r2SCAN run on Ca(PF₆)F (space group #2) finished: low-frequency dielectric constant = 5.8
r2SCAN and HSE06 run on CaHfIrO₆ (space group #163) finished: low-frequency dielectric constant = 19.9
r2SCAN+U and HSE06 run on FeTi3Sn2(PO4)6 (space group P1) finished: low-frequency dielectric constant = 12.6
r2SCAN and r2SCAN+rVV10 run on RbSm2CuSe4 (space group Cmcm) finished: low-frequency dielectric constant = 14.6
r2SCAN run on HgZnS₂ (space group #115) finished: low-frequency dielectric constant = 15.5
r2SCAN+U and HSE06 run on Y3VO6 (space group R-3) finished: low-frequency dielectric constant = 12.3
r2SCAN and r2SCAN+rVV10 run on Ba₅P₂OS (space group #36) finished: low-frequency dielectric constant = 23.1
r2SCAN+U and HSE06 run on MnAl2TiO6 (space group R3) finished: low-frequency dielectric constant = 15.4
r2SCAN and r2SCAN+rVV10 run on MgZnSnSe₄ (space group #82) finished: low-frequency dielectric constant = 9.2
r2SCAN and HSE06 run on KGdMo₂O₈ (space group #2) finished: low-frequency dielectric constant = 10.0
r2SCAN run on Sr₆YAl(BO₃)₆ (space group #148) finished: low-frequency dielectric constant = 10.2
r2SCAN and r2SCAN+rVV10 run on La₃NTe₃ (space group #12) finished: low-frequency dielectric constant = 23.1
r2SCAN and r2SCAN+rVV10 run on wurtzite MgSe (space group P63mc) finished: low-frequency dielectric constant = 6.7
r2SCAN run on ScZrTaO6 (space group P42nm) finished: low-frequency dielectric constant = 35.0
r2SCAN run on Na2P2S6 (space group P21/m) finished: low-frequency dielectric constant = 6.5
r2SCAN+U and HSE06 run on CaCu₃Cr₂Sb₂O₁₂ (space group #201) finished: low-frequency dielectric constant = 12.9